DFT results

trivalent Ge center back-bonded to two Ge atoms and one O atom near the Ge(001)/HfO2 interface, 0.4 Å into the Ge from interface 2, the lower (001) face of Ge against HfO2, total charge 0, reaction: Ge-H + H2O → Ge-OH + H2
functional: RPBE
remark: one path at one site in one model; an end point may not be fully relaxed; may include a change elsewhere in the stack; the path dips below its start; not checked against measurements
total-energy change from initial to final state: -0.42 eV

a regular C-C bond near the interface of SiO2 on the polar faces of 4H-SiC (model 4), 1.1 Å into the 4H-SiC from interface 1, the Si face, (0001), of 4H-SiC against SiO2, total charge +1, reaction: among the atoms of C-H-C, a step that breaks C-H and forms C-C and O-H
functional: HISS
remark: one path at one site in one model; the products have a lower arrangement; not checked against measurements
total-energy change from initial to final state: 0.20 eV

ordinary bond between two Si atoms near the boundary between SiO2 and Si0.75Ge0.25(001) epitaxially strained to Si, 1.5 Å into the Si0.75Ge0.25 from interface 1, total charge 0, reaction: Si-Si + H2O → Si-OH + H-Si
functional: RPBE
remark: one path at one site in one model; not checked against measurements
total-energy change from initial to final state: 0.17 eV

trivalent germanium defect bonded to three oxygen atoms near the boundary between nitrided GeO2 and (001) germanium, 5.1 Å into the amorphous GeO2 from interface 1, total charge 0, reaction: Ge• + H2O → Ge-OH + H
functional: LC-ωPBE
remark: one path at one site in one model; the released atom ends up bonded, not free; an end point may not be fully relaxed; the path dips below its end; not checked against measurements
total-energy change from initial to final state: -0.04 eV

O3≡Si• dangling bond near the SiO2/Si(001) interface, 3.1 Å into the amorphous SiO2 from interface 1, total charge 0, reaction: Si-Cl + H2O → Si-OH + HCl
functional: r²SCAN
remark: one path at one site in one model; the reactants have a lower arrangement; the products have a lower arrangement; not checked against measurements
total-energy change from initial to final state: -0.61 eV

non-defect Si-O bond near the interface of a-SiO2 covered by a-Al2O3, 0.4 Å into the amorphous Al2O3 from interface 1, total charge 0, reaction: Si-O + H2 → Si-H + H-O
functional: HSE
remark: one path at one site in one model; not checked against measurements
total-energy change from initial to final state: 0.72 eV

trivalent Si center back-bonded to two Si atoms and one O atom near the Si(001)/HfSiO4 interface, 0.6 Å into the Si from interface 2, the lower (001) face of Si against HfSiO4, total charge 0, reaction: Si-Cl + H2O → Si-OH + HCl
functional: HSE
remark: one path at one site in one model; the molecule starts bonded to another atom; not checked against measurements
total-energy change from initial to final state: 1.42 eV